First-principles data

V_O near the a-Al2O3/bixbyite-In2O3(001) interface, distance to interface 2 = 1.1 Å, in a-Al2O3, nearest neighbors 3 × Al, 1 × In | HSE06 hybrid DFT (remark: one site in one model; one charge is only metastable; a nearby site is lower; a lower state of another sort isn't counted; not converged with the cell's size; a charge may be bound only by the small cell; a lower structure may be missing; this method missed its lab check; includes rebonding) | vertical level above valence band of bixbyite In2O3 (charge +1 to +2) 2.36 eV | reorganisation energy released in charge state +2 after vertical charge transition from +1 1.95 eV | offset ΔQ of the potential energy minima in the configuration coordinate diagram, +2/+1 14.4 amu^½ Å